Calculated properties

- GeH3BCl5NSi in P2_1/m, at 1 GPa: LDA average electron effective mass 2.14 m_0
- InSiO3 in P-31m, -2% uniaxial strain along [1-100]: PBEsol average electron effective mass 0.32 m_0
- Y2ScInN4 in Pmmm, on the lattice of Y2ScGaN4: EV93 average electron effective mass 0.27 m_0
- Mg2HgZnS4 in P3m1: SCAN+rVV10 average electron effective mass 0.21 m_0
- Pb2ScBiO6 in Fm-3m: LDA average electron effective mass 0.37 m_0
- Ac2O3 in P-3m1, -2% biaxial strain in the (0001) plane: OFR2 average electron effective mass 0.32 m_0
- NaAs3O4I2 in Amm2, at 2 GPa: HSE06 average electron effective mass 0.32 m_0
- Cu4CdHgCl8 in Amm2, on the lattice of Cu4CdHgBr8: SCAN+rVV10 average electron effective mass 0.32 m_0